the reaction Pt(acac)2(g) + 23 H2O2(g) → Pt(s) + 10 CO2(g) + 30 H2O(g) (acac: acetylacetonate) was studied in ωB97M-V with measured sublimation enthalpies (remark: this method missed its lab check), where its ΔH_rxn(298 K) equals -76.31 eV.